Q: What does r2SCAN give for scheelite CaCrO4?
A: The elastic tensor component C16 is -13.9 GPa.

Q: What does r2SCAN give for tetragonal Rh2TiSb (I4/mmm)?
A: The DOS at E_F with SOC is 0.52 per eV per atom.

Task: estimate the r2SCAN result for Nb2Ni2Rh (P4/mbm).
Answer: ε_1 at 633 nm 15 and imaginary part of the dielectric constant at a wavelength of 633 nm 24

Q: What does r2SCAN give for cubic InTi4S8 (F-43m)?
A: The shear elastic modulus is 32.2 GPa, the Young modulus is 83.1 GPa, the Poisson's ratio (μ) is 0.29, the mass per unit volume is 3.54 g/cm³, the bulk modulus is 66.2 GPa and the A_U is 0.38.

Q: What does r2SCAN give for Mg3FeRh4 (Pmmm)?
A: The maximum integrated spin magnetization within an atomic sphere is 3.43 μB.

Q: What does r2SCAN+rVV10 give for triclinic C22H30N4O6 (P-1)?
A: The VB1–VB2 splitting is 0.86 eV.

Q: What does r2SCAN give for monoclinic Ba2Sn3Ge2 (C2/m) (remark: metallic, and in good metals electrons carry most of the heat)?
A: The Pugh ratio (K/G) is 1.80, the compressional wave velocity is 3.30 km/s, the S-wave velocity V_S is 1.86 km/s, the v_m is 2.07 km/s, the θ_Debye is 195 K and the minimal lattice thermal conductivity (k_min) is 0.39 W/(m·K).

Task: estimate the r2SCAN+rVV10 result for monoclinic TlAg2SrCl8 (P2/m).
Answer: shortest Ag–Cl bond length 2.58 Å, shortest Tl–Cl bond length 2.58 Å and shortest Sr–Cl bond length 2.86 Å

Q: What does r2SCAN give for tetragonal Mg5Pd4Ga (P4/mmm)?
A: The average QTAIM atomic volume of Mg is 5.7 Å³, the average QTAIM atomic volume of Pd is 26.6 Å³ and the average QTAIM atomic volume of Ga is 27.2 Å³.

Task: estimate the r2SCAN result for La2Au2SnGe (P3m1).
Answer: K_0 78 GPa

Task: estimate the r2SCAN result for cubic OsBe4Si (F-43m).
Answer: interband transition threshold 0.33 eV, solar energy absorption of an opaque layer 56 %, visible transmittance T_vis at a film thickness of 10 nm 28 % and average interband ε₂ between 800 and 2500 nm 4.2

Q: What does r2SCAN+U give for monoclinic Mn5Cr3O16 (Cm)?
A: The occupation n_3d per Mn atom is 4.8, the centre of gravity of the occupied Mn 3d states with respect to the top of the valence band is -4.64 eV, the occupation n_3d per Cr atom is 3.9, the centre of gravity of the occupied Cr 3d states with respect to the top of the valence band is -3.37 eV, the occupation n_2p per O atom is 4.8 and the centre of gravity of the occupied O 2p states with respect to the top of the valence band is -3.67 eV.